Computed values

We ran r²SCAN on Be3MgSeTe3 (space group R3m) and found that its ΔEf is -0.62 eV atom⁻¹.

We ran PBEsol on rock-salt BaO (-1.2% biaxial strain parallel to (001)) and found that its V/N is 20.4 Å3/atom.